First-principles data

cubic TiGa7 (Fm-3m), -0.5% biaxial strain in the (001) plane
functional: PBEsol+SOC
density of states within about 0.2 eV of the Fermi level: 0.525 states/eV per atom
energy relative to the unstrained cell: 0.283 meV/atom
mean in-plane stress, positive in tension: -0.508 GPa

CsTmS2 (R-3m)
functional: PBEsol
largest spin moment on one atom: 1.640 μB

tetragonal Sr3Sc2O6 (I4/mmm)
functional: PBEsol
hole mass (harmonic mean over directions): 1.253 m_e
shear modulus (Hill average): 52.38 GPa
Young's modulus (Hill average): 135.9 GPa
elastic constant C11: 172.0 GPa
elastic constant C12: 110.7 GPa

orthorhombic AlBiSe (Pnma)
functional: HSE06
calculated band gap: 1.13 eV